{"compound": "Ba4CaBi2O2", "space_group": "P4/mmm", "method": "HISS+SOC", "volume [Å³/atom]": 32}
{"compound": "monoclinic Ga3AlSb3As", "space_group": "Cm, No. 8", "method": "AM05", "remark": "doubtful: it includes the strain energy of another functional's geometry", "formation energy [eV/atom]": -0.2}
{"compound": "trigonal AlBNP", "space_group": "P3m1, No. 156", "system": "uniaxially strained by -2% along [1-100]", "method": "PBEsol", "volume [Å³/atom]": 11}
{"compound": "MgCu2InGaS5", "space_group": "Cm", "method": "r2SCAN+D3(BJ)", "electron effective mass [m_e]": 0.17}
{"compound": "hexagonal FrMnCl3", "space_group": "P63/mmc, No. 194", "method": "MGGAC", "remark": "not the ground state", "electron effective mass [m_e]": 1.80}
{"compound": "hexagonal HfTaB4", "space_group": "P6/mmm, No. 191", "method": "r2SCAN", "theoretical band gap [eV]": 0.0}
{"compound": "tetragonal La4Ru4Si3Ge", "space_group": "I4mm, No. 107", "method": "PBEsol", "formation energy [eV/atom]": -0.8}
{"compound": "tetragonal Ba3PtO4", "space_group": "I4/mmm, No. 139", "system": "under biaxial strain of +1% in the (001) plane, other dimensions fixed", "method": "BEEF-vdW", "energy relative to the unstrained cell [meV/atom]": 2.959, "mean in-plane stress, positive in tension [GPa]": 2.693}
{"compound": "CrB-type YSi", "space_group": "Cmcm", "system": "+1.6% uniaxial strain along [100]", "method": "LDA", "volume [Å³/atom]": 21}
{"compound": "WPt", "space_group": "Pmma", "method": "HSE06", "remark": "doubtful: the average over energy may be far from the value at the Fermi level itself, and can even change the other way", "density of states within about 0.2 eV of the Fermi level [states/eV per atom]": 0.387}
{"compound": "triclinic manganese thiochromite", "space_group": "P-1, No. 2", "system": "with the lattice vectors of MnCr2Se4", "method": "PBEsol", "mean distance to the nearest neighbour [Å]": 2.430, "mean distance from the S site to its first shell of neighbours [Å]": 2.495}
{"compound": "cubic MgHfCoGa", "space_group": "F-43m, No. 216", "method": "r2SCAN", "remark": "doubtful: a missing or small moment may come from starting with too little spin, or none", "volume [Å³/atom]": 16}